* Ru2RhAl3 (10-10) surface in P-3m1, d_slab = 7.3 Å: r²SCAN ⟨d_NN⟩ 2.514 Å, separation of the film's two opposite outermost atomic planes 5.924 Å, minimum nearest-neighbour distance 2.493 Å
* thallium hexafluoroantimonate (100) surface in C2/m, d_slab = 15.3 Å: HSE12s CBM depth below vacuum 3.9 eV
* Cu2Al, slab model of the (001) surface, roughly 11 Å in thickness, outermost Al sites occupied by In: r²SCAN calculated E_gap 0.0 eV
* CaH4SeO6 in C2/c: HSE cell parameter a 6.618 Å, b 15.46 Å, cell parameter along the c axis 5.830 Å
* VSn3S8 in R-3m, neutral S-on-Sn antisite, 24-atom cell, from the pure elements: MACE-MPA-0 (machine-learned potential) E_f 2.9 eV
* ordered AgCl0.5Br0.5 (110) surface in I-42d, d_slab = 6.4 Å: HSE CBM depth below vacuum 4.1 eV
* YGe3 (100) surface in Cmcm, d_slab = 4.0 Å: HSE (remark: doubtful) DOS near E_F (about ±0.2 eV) 0.374 states/eV per atom
* Sn3SeTe2 (11-20) surface in P-3m1, d_slab = 6.5 Å: r²SCAN (remark: doubtful) WF 4.3 eV
* FeCoPt2 (010) surface in Cm, d_slab = 8.0 Å: vdW-DF-cx WF 4.6 eV
* TaWMo2S8 in Pm, neutral S vacancy (site 4 of 8), 24-atom cell, from the pure elements: HSE06+D3(BJ) (remark: doubtful: it includes the strain energy of another functional's geometry) E_f 4.2 eV
* Ta4V2C3 in P3m1: HISS DOS near E_F (about ±0.4 eV) 0.276 states/eV per atom
* ordered Cd0.8Zn0.2Te in I-4m2, neutral Zn on the Cd site (Zn_Cd) (site 1 of 2), 30 atoms per supercell, pure elements as reference: GGA-PBEsol E_f 0.0 eV